Simulation summary

PET-OMAD-S (machine-learned potential) gives BaYBi in I4/mmm a bulk modulus of 31 GPa.
HSE06 hybrid DFT gives a neutral missing Rh atom (8-fold site) in RuRh₂NiAl₄ in P4mm (32-atom supercell) a density of states within about 0.4 eV of the Fermi level of 0.229 states/eV per atom.
SevenNet-0 (machine-learned potential) gives Zr₃PtNi₂Zn₃ in P6̄2m an elastic constant C44 of 30.69 GPa, a Poisson's ratio (Hill average) of 0.426, a longitudinal speed of sound in a polycrystal of 4.376 km/s, a transverse speed of sound in a polycrystal of 1.568 km/s and an elastic Debye temperature of 208.9 K.
DFT (PBEsol) gives Be₂HgZnSeTe₃ in Pmm2 a longitudinal speed of sound in a polycrystal of 3.845 km/s, a transverse speed of sound in a polycrystal of 2.090 km/s and an elastic Debye temperature of 237.5 K.